{"formula": "SiO2 on Si(001) (model 3)", "case": "Si dangling bond (backed by three Si, a centre of the Pb family) with added O near the interface, 0.9 Å into the Si from interface 1", "xc": "HSE06", "remark": "one site in one model; the passivant also bonds to other atoms; its rebonding leaves an atom further out short of a bond", "net spin moment (charge state 0) [μB]": 1, "length of the O atom's shortest bond, to Si (charge state 0) [Å]": 1.640, "intrinsic atomic orbital (IAO) charge of the O atom (charge state 0) [e]": -0.89, "largest Hirshfeld spin of one atom, on Si (charge state 0) [μB]": 0.55}
{"formula": "Al₂O₃ (amorphous, 7.2 surface OH per nm²)", "case": "C atom (bonded to 3 H and C; one of 3 alike) of intact adsorbed (3-aminopropyl)triethoxysilane, θ = 0.45 nm⁻²", "xc": "r2SCAN ΔSCF on r2SCAN+rVV10 geometries", "remark": "its lab check passed, but had no case like this; one small patch, and a learned potential made the glass; the surface is metastable, as it has a lower form", "core-level C 1s binding energy (from the vacuum level of the adsorbate-free surface, calibrated to one measured line) [eV]": 290.35}
{"formula": "BN", "sg": "F4̄3m, cubic", "case": "primary knock-on nitrogen atom, PKA coordinated by 4 B, 184-atom supercell, 0 K, recoil about 3° off [110] and 33° from the direction to a bonded neighbor, impact parameter 0.1 Å with the N atom 2.5 Å ahead, single trajectory, PKA energy 29.7 eV", "xc": "r2SCAN molecular dynamics", "potential energy over the perfect crystal's (at 2.78 fs) [eV]": 6.34, "potential energy over the perfect crystal's (at 3.93 fs) [eV]": 10.89, "potential energy over the perfect crystal's (at 5.16 fs) [eV]": 12.93, "potential energy over the perfect crystal's (at 8.14 fs) [eV]": 15.07, "potential energy over the perfect crystal's (at 11.86 fs) [eV]": 21.30, "potential energy over the perfect crystal's (at 17.09 fs) [eV]": 23.59}
{"formula": "amorphous In-Ga oxide (In:Ga = 1:1)", "case": "O atom (bonded to 1 In and 2 Ga; 2.89 Å from the defect) at an O vacancy holding one H (charge +1; as H on metal; the missing O was bonded to 1 In and 2 Ga; nearest metals Ga at 1.9 Å, In at 2.2 Å, Ga at 2.4 Å, Ga at 2.9 Å and Ga at 3.5 Å)", "xc": "r2SCAN", "remark": "not checked against measurements; a learned potential made the glass; without the cell's charged background, about 0.2 eV higher per unit of positive charge; with the core hole its sign may differ", "initial-state O 1s binding-energy shift (relative to its element's mean in the defect-free film) [eV]": 0.22, "initial-state O 1s binding-energy shift (relative to the same atom without the defect) [eV]": 0.08}
{"formula": "indium gallium oxide (amorphous, 3 In per 1 Ga)", "case": "In atom (with a share of the trapped electrons; neighbours O at 2.16, 2.18, 2.25, 2.44 and 2.52 Å; nearest metal In at 3.24 Å; 2.05 Å from the defect) at an O vacancy (charge 0; the missing O was bonded to 4 In; nearest metals In at 1.8 Å, In at 2.0 Å, In at 2.4 Å, In at 2.6 Å and In at 3.3 Å)", "xc": "LAK on r2SCAN geometries", "remark": "such values missed their lab check, which had only other elements; a learned potential made the glass; it may ionize in a larger cell", "quadrupole coupling C_Q of ¹¹⁵In [MHz]": 283, "field-gradient asymmetry η": 0.15}
{"formula": "rutile GeO₂", "sg": "P4₂/mnm, tetragonal", "case": "silicon replacing germanium complexed with a germanium monovacancy, charge -3, spin 1/2, about C1 symmetry, nucleus: Ge with 6 O at 1.86 to 1.91 Å, 4.37 Å from the atom with the most spin", "xc": "DD-PBE0 on HSE06 geometries", "remark": "the isotropic part lacks core polarization", "isotropic ⁷³Ge hyperfine coupling a [MHz]": 0.72, "axial ⁷³Ge hyperfine coupling b (A∥ = a + 2b) [MHz]": -0.03}
{"formula": "rutile (TiO₂)", "case": "iron replacing titanium, M_tot = 4 μ_B at q = 0, M_tot = 5 μ_B at q = -1", "xc": "DD-r2SCAN", "remark": "depends on the cell's size", "transition level above valence band (0/-1) [eV]": 0.71, "transition level below conduction band (0/-1) [eV]": 2.76}
{"formula": "gaseous MnCp(CO)(SMe2)⁻", "case": "quartet, in loosely held pieces, anion of: carbonyl(cyclopentadienyl)(dimethyl sulfide)manganese", "xc": "r2SCAN-D4//ωB97X-D3(BJ)", "remark": "a ground state's spin is unsure", "electronic energy of the doublet relative to the quartet [eV]": -0.16}
{"formula": "SiH₃N(CH₃)₂ adsorbed on the CO-precovered Si-terminated CoSi₂(111) surface (3.6 CO/nm²)", "case": "slab area 1.12 × 10⁻¹⁴ cm² per cell", "xc": "rev-vdW-DF2", "remark": "this method missed its lab check on clean surfaces", "adsorption energy (negative if bound) [eV]": -1.00, "change in adsorption energy from the clean surface (positive if weaker) [eV]": 0.01}
{"formula": "adsorbate-free Pt(111) surface", "case": "ordered monolayer of the carboxylic acid C7HF5O2 (R-COOH → RCOO* + ½ H2, R = pentafluorophenyl), 3 molecules/nm², 1 per cell", "xc": "rev-vdW-DF2", "remark": "this kind of calculation missed its lab check; such tilts were far too large", "tilt of the tails from the surface normal [degrees]": 5}
{"formula": "indium zinc oxide (amorphous, 1 In per 3 Zn)", "case": "O atom (of a hydroxyl; neighbours Zn at 1.97 Å (which has 5 O), Zn at 2.00 Å (4 O), Zn at 2.02 Å (4 O); H at 1.000 Å; 1.0 Å from the defect) at interstitial H (charge -1; as a hydroxyl; nearest metals Zn at 2.2 Å, Zn at 2.4 Å, Zn at 2.5 Å, Zn at 2.5 Å and Zn at 2.6 Å)", "xc": "r2SCAN", "remark": "not checked against measurements; a learned potential made the glass; it may ionize in a larger cell; metals trap two of the electrons, and in HSE06 such forms are almost never as stable as charge +1; without the cell's charged background, about 0.2 eV higher per unit of positive charge; with the core hole its sign may differ", "initial-state O 1s binding-energy shift (relative to its element's mean in the defect-free film) [eV]": 0.36, "initial-state O 1s binding-energy shift (relative to the same atom without the defect) [eV]": 0.42}
{"formula": "a-In–Ga–Zn–O with cation ratio In:Ga:Zn = 1:2:1", "case": "Zn atom (neighbours O at 1.96, 2.03, 2.09 and 2.17 Å; nearest metal Ga at 2.93 Å), quenched sample no. 5, free of defects", "xc": "HSE06 ΔSCF on r2SCAN geometries", "remark": "not checked against measurements; a learned potential made the glass", "core-level Zn 2p binding-energy shift (relative to its element's mean in the defect-free film) [eV]": 0.64}
{"formula": "the reaction HCOOH* → COOH* + H* on Ir(111) precovered with 1.2 (EtCp) per nm²", "case": "1.61 nm² cell", "xc": "harmonic transition-state theory on RPBE//rev-vdW-DF2", "remark": "the reactant is unbound in this method, so this means little", "log10 of the forward rate constant in s⁻¹ (200 °C)": 5.3, "log10 of the forward rate constant in s⁻¹ (300 °C)": 6.4, "log10 of the forward rate constant in s⁻¹ (400 °C)": 7.2}
{"formula": "indium zinc oxide (amorphous, 1 In per 2 Zn)", "case": "O atom (bonded to 2 In and 2 Zn; 3.79 Å from the defect) at two interstitial H from a split H2 (charge 0; as one H on metal and a hydroxyl; the metals nearest to either H are Zn at 1.6 Å, Zn at 2.4 Å, Zn at 2.4 Å, Zn at 2.5 Å and In at 2.6 Å)", "xc": "r2SCAN", "remark": "such values missed their lab check; a learned potential made the glass", "quadrupole coupling C_Q of ¹⁷O [MHz]": -1.30, "field-gradient asymmetry η": 0.77}
{"formula": "the reaction SiBr2* → SiBr* + Br* on Si-terminated NbSi2(10-12) precovered with 15.6 Si per nm²", "case": "1.53 nm² cell", "xc": "optB88-vdW//rev-vdW-DF2", "remark": "not checked against measurements; the surface itself rearranges; an adsorbed state may be short-lived; the layer rearranges into a lower form than its reference; the layer has a lower arrangement that the search missed; the layer is metastable", "reaction energy (each species adsorbed separately) [eV]": -0.06}
{"formula": "bare monoclinic ZrO2(-111)", "case": "C atom (bonded to 3 H and N; C-N 1.47 Å; one of 9 alike) of intact adsorbed Ta(NMe2)5, coverage 0.75 per nm²", "xc": "PBEsol ΔSCF on r2SCAN+rVV10 geometries", "remark": "not checked against measurements; partly dissociated, with a bond stretched by over 18%", "core-level C 1s binding-energy shift (relative to C bonded to 3 H and N in gaseous Ta(NMe2)5) [eV]": -0.38}
{"formula": "C", "sg": "Fd-3m", "case": "B on C's site next to Be on C's site, charge 0, spin 1/2, about Cs symmetry, nucleus: C with 4 C at 1.53 to 1.56 Å, 2.43 Å from the atom with the most spin", "xc": "DD-PBE0 on HSE06 geometries", "remark": "probably depends on the cell's size", "isotropic ¹³C hyperfine coupling a [MHz]": 10.7, "axial ¹³C hyperfine coupling b (A∥ = a + 2b) [MHz]": 4.42, "net spin on the atom (in its Voronoi cell) [electrons]": 0.030}
{"formula": "SiCO glass without hydrogen (carbon content 9 at.%, represented by Si₄₂C₁₀O₆₄)", "case": "reaction Si-O + HBr → Si-Br + H-O of one molecule with one Si-O bond, at the bond with the lowest TS energy found", "xc": "rev-vdW-DF2 on r2SCAN+rVV10 geometries", "remark": "barely checked against measurements; the glass is a bond-switching model; probably about 0.2 eV too low, to judge by coupled cluster on molecules", "activation barrier (from the molecule's lowest state beside the bond) [eV]": 0.49}
{"formula": "α-quartz SiO₂", "sg": "P3₂21, trigonal", "case": "fluorine replacing oxygen complexed with sulfur replacing oxygen, charge 0, spin 1/2, about C1 symmetry, nucleus: Si with 2 O at 1.62 to 1.64 Å and 1 S at 2.11 Å, with the most spin", "xc": "r2SCAN on HSE06 geometries", "remark": "this charge is never the stable one", "net spin on the atom (in its Voronoi cell) [electrons]": 0.592}
{"formula": "the aqueous equilibrium [Sc(NH2OH)(H2O)6]³⁺ ⇌ [Sc(NH2O)(H2O)5]²⁺ + H2O + H⁺", "case": "ligand, in any protonation state: hydroxylamine", "xc": "LC-ωPBE-D3(BJ)/SMD//B3LYP-D4 with no outer waters and a literature proton hydration energy", "remark": "the same calculation in ωB97M-V/SMD missed its lab check; the method's mean absolute error on like measurements is 4.1 log units", "pKa at 25 °C": -2.1}
{"formula": "4H-SiC", "sg": "P6₃mc, hexagonal", "case": "chlorine replacing carbon complexed with a fluorine interstitial defect, C_h site, net magnetic moment 1 μB when the charge is +1 and 0 μB when it is 0", "xc": "HISS", "remark": "such values missed their lab check", "vertical emission energy if radiative (electron capture at charge +1) [eV]": 0.38, "vertical photoionization energy (electron release from charge 0) [eV]": 1.28, "vertical emission energy if radiative (hole capture at charge 0) [eV]": 2.40, "vertical photoionization energy (hole release from charge +1) [eV]": 3.30}
{"formula": "hexagonal La₂O₃", "sg": "P3̄m1, trigonal", "case": "zirconium replacing lanthanum complexed with an oxygen self-interstitial, charge 0, spin 1/2, about Cs symmetry, nucleus: O with 1 Zr at 2.02 Å, 1 O at 2.12 Å and 2 La at 2.47 Å, part of the defect, 2.12 Å from the atom with the most spin", "xc": "HSE06", "remark": "this charge is never the stable one", "isotropic ¹⁷O hyperfine coupling a [MHz]": -80.1, "axial ¹⁷O hyperfine coupling b (A∥ = a + 2b) [MHz]": -72.4, "quadrupole coupling eQVzz/h of ¹⁷O [MHz]": -7.76, "field-gradient asymmetry η": 0.07, "net spin on the atom (in its Voronoi cell) [electrons]": 0.458, "net s spin on the atom (in its PAW sphere) [electrons]": 0.013}
{"formula": "a-C:H with 36 at.% H (modeled as C₉₆H₅₄)", "case": "reaction C=C + NH3 → C(NH2)-CH of one molecule with one C=C bond, at one 1.34 Å bond picked as typical, with the attacked C bonded to 1 H and 2 C, and the double bond's other C to 3 C at angles of 117° and 126° to the bond, with the molecule beside it, before it reacts", "xc": "r2SCAN+rVV10", "remark": "the glass is a bond-switching model", "Bader charge of the attacked C [e]": -0.17, "Bader charge of the double bond's other C [e]": 0.10, "Bader charge of the molecule's N [e]": -1.19, "Bader charge of the transferred H [e]": 0.41}
{"formula": "Sb incorporated on the Si sublattice at the NiSi₂/3C-SiC coincidence interface (both crystals (111)-oriented and Si-terminated)", "case": "solute coverage 1 atom per 1.13 nm², 9:13 coincidence cell, 13.9° rotation, SiC strained 2.9% and 2.9%", "xc": "RPBE", "remark": "the same calculation in r2SCAN missed its lab check; an idealized interface, with no sites tried inside the SiC; the conductor would break within itself first; includes a transfer of charge that parted faces wouldn't have", "Rice-Wang change in the work of separation per solute atom (negative if embrittling) (solute on the SiC fracture surface) [eV]": -2.67}